bare TiN(100), MoCl5 adsorbed on a full inhibitor layer of 1,3-diisopropylimidazol-2-ylidene (bound by IiPr → C9H15N2* + ½ H2; 1.7 per nm²), 1.78 nm² cell by transition-state theory on rev-vdW-DF2//r2SCAN+rVV10 (remark: not checked against measurements; its electronic state is in doubt; with estimated vibrations) => Arrhenius activation energy of molecular desorption at 400 °C 3.17 eV, log10(k_des/s⁻¹) for molecular desorption at 250 °C -11.9, log10(k_des/s⁻¹) for molecular desorption at 400 °C -5.0, log10(k_des/s⁻¹) for molecular desorption at 550 °C -0.7
W(110) with a (2×1) overlayer of 0.5 ML O in threefold hollow sites, tetrakis(dimethylamido)hafnium adsorbed on a full inhibitor layer of aniline (bound by aniline → C6H6N* + ½ H2; 3.5 per nm²), 1.70 nm² cell by transition-state theory on optB88-vdW//r2SCAN+rVV10 (remark: not checked against measurements; with estimated vibrations) => log10(k_des/s⁻¹) for molecular desorption at 150 °C 10.8, log10(k_des/s⁻¹) for molecular desorption at 250 °C 12.4
a-HfO2 with a surface OH coverage of 6.7 per nm², reaction OH* + Hhfac → hfac* + H2O (Hhfac = hexafluoroacetylacetone (enol)), 1.19 nm² cell by r2SCAN+rVV10 (remark: one patch of a glass that a learned potential made) => ZPE correction to ETS (reference: separated reactants) 0.01 eV
bare Cu(111) slab, reaction Ru(tmm)(CO)3 → Ru(tmm)(CO)2* + CO* (Ru(tmm)(CO)3 = tricarbonyl(trimethylenemethane)ruthenium) at a full inhibitor layer of benzotriazole (bound by benzotriazole → C6H4N3* + ½ H2; 4.7 per nm²), 1.48 nm² cell, gas at 10 Pa by transition-state theory on optB88-vdW//r2SCAN+rVV10 (remark: not checked against measurements; a surface atom is drawn up, over an unknown barrier; from a constrained structure, not a true saddle; the final products' energy is unknown; with estimated vibrations) => log10(net TOF / s⁻¹) at 150 °C, without competing reactions -27.8, log10(net TOF / s⁻¹) at 250 °C, without competing reactions -22.7, log10(net TOF / s⁻¹) at 350 °C, without competing reactions -19.2
bare Ru(0001), reaction RuO4 → RuO3* + O* at a full inhibitor layer of butyltrihydroxysilane (bound by Si(nBu)(OH)3 → SiC4H11O3* + ½ H2; 5.1 per nm²), 1.57 nm² cell by optB88-vdW//r2SCAN+rVV10 (remark: not checked against measurements; other bonds change too) => final-state energy with products adsorbed, relative to reactants at infinite separation -3.55 eV
a-SiO2 with a surface OH coverage of 4.1 per nm², reaction C8H18O3P* + H2O → OctPO3H2 + OH* at a full inhibitor layer of octylphosphonic acid (bound by OctPO3H2 + OH* → PC8H18O3* + H2O; 4.1 per nm²), 1.45 nm² cell, gas at 10 Pa by transition-state theory on optB88-vdW//r2SCAN+rVV10 (remark: r2SCAN+rVV10 missed its lab check on layers' densities and losses; a higher saddle may lie on the way; no saddle was found; one patch of a glass that a learned potential made; the loss may only thin the layer; the reference surface relaxed to a lower form; the slab has a lower form) => log10(net TOF / s⁻¹) at 150 °C, without competing reactions -5.6, log10(net TOF / s⁻¹) at 250 °C, without competing reactions -2.5, log10(net TOF / s⁻¹) at 350 °C, without competing reactions -0.4, log10(net TOF / s⁻¹) at 450 °C, without competing reactions 1.1